Simulation summary

| crystal | symmetry | system | theory | Q_Bader(Si), site nearest the fault plane [e] | nearest-neighbor distance of Si on the site nearest the fault plane [angstrom] | Q_Bader(Si), far from the fault [e] | shortest interatomic distance to Si at a site far from the fault [angstrom] | defect relaxation volume away from the fault, in the bulk-like region [Å^3] |
|---|---|---|---|---|---|---|---|---|
| Ru | P6_3/mmc, no. 194 | substitutional Si on the Ru site at the maximum of the generalized stacking fault energy (GSFE) curve for 1/3[-12-10] slip on the (10-10) plane | r²SCAN | 0.35 | 2.506 | 0.34 | 2.639 | -0.9 |